Computed values

| compound | symmetry | system | method | remark | result | expt. |
|---|---|---|---|---|---|---|
| alpha-quartz GeO2 | P3121 | Si on Ge's site next to a vacancy of Ge | PBE0 | the host may rearrange around Si_Ge–v_Ge(-2); Si_Ge–v_Ge can rearrange into a lower defect; v_Ge can rearrange into a lower defect | pair binding energy (energy released on pairing) for (Si_Ge-V_Ge)⁻² from Si_Ge⁰ + V_Ge⁻² -0.16 eV | - |
| minrecordite CaZnC₂O₆ | - | - | r²SCAN | - | energy above hull (E_hull) 1 meV/atom; cohesion energy 5.59 eV atom⁻¹; density ρ 3.50 g/cm3 | density 3.45 g/cm³ (minrecordite) |
| NaUO3Cl | P21/m | - | r2SCAN+rVV10 | - | energy cost of exfoliation per unit area (ΔE_exf) 11.6 meV/Å^2; exfoliation energy E_exf 24 meV/atom; E_exf (lower-energy stacking) 14.6 meV/Å^2 | - |
| cubic strontium nitride fluoride | Fd-3m, no. 227 | vacancy on the F sublattice | DD-RSH-CAM | - | (0/+1) defect level above the top of the valence band 1.40 eV; (0/+1) defect level below the bottom of the conduction band 1.90 eV; (−1/0) defect level above the top of the valence band 2.49 eV; (−1/0) defect level below the bottom of the conduction band 0.81 eV | - |
| monoclinic lead(II) titanate | C2/c, no. 15 | vacancy on the Ti sublattice, Wyckoff position 4e at (0, 0.7, 0.25) | HSE06 | - | (−1/0) defect level above the top of the valence band 1.31 eV; (−1/0) defect level below the bottom of the conduction band 2.54 eV; (−4/−1) defect level above the top of the valence band 1.54 eV; (−4/−1) defect level below the bottom of the conduction band 2.31 eV | - |
| trigonal thallium pyrovanadate(0001) slab | P-3m1, no. 164 | top layer Tl, then 3 O, from the bulk band edges | HSE06 | - | VBM depth below vacuum 5.40 eV | - |
| SbPS4 | P-1 | Sb vacancy, site 2i at 0.09 0.5 0.32, in the growth that favours it most | r2SCAN+rVV10 with HSE06 band edges | - | energy of defect formation with the Fermi level at the gap centre 0.56 eV | - |
| CaAu4Si2 | Cmmm | (001) surface, ending in half a plane of CaAu2 over Au2Si2 | r²SCAN | - | tensile surface stress τ averaged over in-plane directions 1.3 N/m | - |
| triclinic MoAgF₆(1-11) slab | P-1, no. 2 | top layer F, then 2 F, from the bulk band edges | r2SCAN+U | - | VBM depth below vacuum 6.96 eV | - |
| hexagonal MoBa₃N₃(10-11) slab | P6₃/m, no. 176 | top layer Ba, then Ba and N | r2SCAN+rVV10 | - | tensile surface stress τ averaged over in-plane directions -0.1 N/m | - |
| orthorhombic dialuminium titanium pentaoxide(010) slab | Cmc2₁, no. 36 | top layer O (out of AlO₂), then Ti, O, O, Al, AlO (out of AlO₂) and 2 O, from the bulk band edges | r²SCAN | - | electron affinity χ 5.86 eV | - |
| rhombohedral Ag₃YTe₃(2-1-16) slab | R-3, no. 148 | top layer Ag₂Te₂, then AgTe, from the bulk band edges | r2SCAN+rVV10 | - | VBM depth below vacuum 5.10 eV | - |